First-principles data

tetragonal Y2AsSb (P4/mmm) / sX-LDA / calculated band gap 0.00 eV
monoclinic Sc4S2TeSeCl4 (Cm) / HSE06+D3 / calculated band gap 1.73 eV
Nb3GeO6 (P6322), -0.8% biaxial strain in the (0001) plane / DFT-PBEsol / calculated band gap 0.00 eV
monoclinic Rh2Pt4In7Sn (Pm), -0.8% uniaxial strain along [100] / HSE12 / calculated band gap 0.00 eV